* 3C-SiC [F-43m], vacancy of C next to a vacancy of C, 3C polytype, charge +1, spin 1/2, about Cs symmetry, nucleus: Si with 4 C at 1.88 to 1.92 Å, 3.1 Å from the atom with the most spin, mean of 2 alike: r²SCAN on HSE06 geometries (remark: the isotropic part lacks core polarization) isotropic part of the ²⁹Si hyperfine tensor -8.63 MHz, axial component b of the ²⁹Si hyperfine tensor (A∥ = a + 2b) -0.84 MHz
* diamond cubic Si [Fd-3m], interstitial B, charge 0, spin 1/2, about Cs symmetry, nucleus: Si with 4 Si at 2.34 to 2.35 Å, 3.48 Å from the atom with the most spin, mean of 2 alike: DD-PBE0 on HSE06 geometries (remark: this charge is never the stable one; the isotropic part lacks core polarization) isotropic part of the ²⁹Si hyperfine tensor -24.0 MHz, axial component b of the ²⁹Si hyperfine tensor (A∥ = a + 2b) -3.00 MHz